Computed values

monoclinic CsRb2InBr4 [P2/m] / TASK / average electron effective mass: 0.91 m0
trigonal RbScMnCl6 [P312] / MACE-MPA-0 (machine-learned potential) / E_form: -1.88 eV atom⁻¹
rhombohedral HfSi3CGe3 [R3m] / GGA-PBEsol / calculated band gap Eg: 0.00 eV
monoclinic Na2PbGeSe4 [Cm], +2.25% (010) biaxial strain / HSE06 (remark: without LO-TO splitting) / maximum zone-center phonon frequency (no LO-TO splitting): 279 cm^-1